Simulation summary

Compound; Space group; Case; Theory; Near-Fermi-level density of states (DOS, window half-width ≈ 0.2 eV) [states/eV per atom]
LuNi2Ge2; I4/mmm; (100) surface, 8.1 Å thick film; DFT-r2SCAN; 0.557